First-principles data

RPBE ΔSCF on r2SCAN+rVV10 geometries predicts that a surface Ni atom (bonded to 4 Si, and to O of the adsorbate; 0.1 Å above the adsorbate-free surface's top heavy atom) beside intact adsorbed CF3COOH on clean NiSi(010) (Pnma setting, b the shortest axis) (coverage 0.89 per nm²) (remark: its lab check passed, but had no case like this; the thin slab distorts; the surface is metastable, as it has a lower form; at best metastable, as a reacted form is lower) has a ΔBE(Ni 2p3/2) vs. the substrate peak of -0.95 eV.